formula, space group, theory, D(E) averaged from about 0.4 eV below to about 0.4 eV above EF [states/eV per atom]
Ag2HgSnSe2Te2, Fmm2, PBEsol, 0.170